Compound  Symmetry  Theory  L*  CIE a*  b*  C* (CIELAB color)
ZrPt2Zn3  P6/mmm  DFT (r2SCAN)  76  2  0.00  2